Simulation summary

| Compound | Symmetry | Case | Theory | Result |
|---|---|---|---|---|
| Co1 Ni2 Si6 | P-3m1 | +1% equibiaxial strain in (0001), other strain components zero | GFN1-xTB (tight binding) | energy relative to the unstrained cell 2.555 meV/atom; mean in-plane stress, positive in tension 2.522 GPa |
| As1 Ga3 In1 P3 | Cm | under biaxial strain of -2% in the (001) plane | GFN1-xTB (tight binding) | energy relative to the unstrained cell 6.879 meV/atom; mean in-plane stress, positive in tension -2.407 GPa |
| ordered Mg0.5Zn0.5O | Ima2 | +0.75% strain applied along the [010] axis | rigid-ion Morse (force field) | energy relative to the unstrained cell 0.171 meV/atom; uniaxial stress, positive in tension 0.622 GPa |
| 19H-SiC | P3m1 | +1% biaxial strain in the (10-10) plane | PET-OMat-S+D3(BJ) (machine-learned potential) | energy relative to the unstrained cell 3.451 meV/atom; mean in-plane stress, positive in tension 5.322 GPa |